Computed values

| compound | symmetry | functional | result |
|---|---|---|---|
| RbCu9Sn4 | R-3m | r2SCAN+rVV10 | bulk modulus 66 GPa |
| Pt2Ni4P | P4/mmm | r2SCAN | volume 12.5 Å³ per atom |